DFT results

Within r2SCAN+rVV10, InHf₃S₆ in R3̄, rhombohedral is found to have a calculated density of 5.43 g/cc, an E_coh of 5.69 eV/atom and an electronic density of states at the Fermi level N(E_F) of 0.28 per eV per atom.